Crystal, Space group, Case, Functional, Result
α-CsPbI3, Pm-3m, element: Cs, "PET-MAD, harmonic (on a structure that the potential relaxed and DFT didn't)", "wavenumber of the lowest-lying q = 0 optical phonon computed with an ML potential (negative for an unstable mode) -11 cm^-1; maximum phonon frequency at Γ from a machine-learned interatomic potential (no NAC) 81 cm^-1; phonon ω_min over cell-doubling q (ML potential, < 0 if imaginary) -25 cm^-1; imaginary soft-mode frequency from an ML potential (most negative value, 0 if none) -25 cm^-1; maximum phonon frequency (machine-learning potential) 137 cm^-1; octahedral tilt mode frequency (machine-learned potential, negative if imaginary) -25 cm^-1"
KIF4, I4/mcm, -, r2SCAN+rVV10, formation energy -2.08 eV per atom
NiNbSe₂, Pmna, -, r2SCAN+rVV10, mean atomic volume 19.4 A^3/atom
Cu₂B₂S₃, Cmcm, -, HSE06, calculated energy gap 1.49 eV
antimony(III) oxyfluoride (SbOF), C222, -, PBE, density ρ 5.92 g/cc; energy above the convex hull of competing phases 124 meV/atom; cohesive energy 3.98 eV per atom
NiCoO₃, R3, transition: Curie, "r2SCAN linear response, mean field", T_C^MFA (linear response) 356 K
HfIrPt₂, R-3m, -, r2SCAN, formation energy -1.00 eV per atom
NpGa₆, P4bm, -, r2SCAN, formation energy -0.27 eV per atom
lithium indium diselenide (LiInSe₂), R-3m, -, r2SCAN+rVV10, total magnetic moment per atom 0.00 Bohr magnetons per atom
Rh2BiSb, Pmn21, -, r2SCAN, modulus of rigidity (G) 52 GPa; modulus of elasticity 139 GPa
Li2GdAlS4, I-42m, -, r2SCAN, density ρ 3.59 g/cc; cohesive energy 4.50 eV per atom
CePtIn4, Cmcm, -, r2SCAN, mean atomic volume 23.8 A^3/atom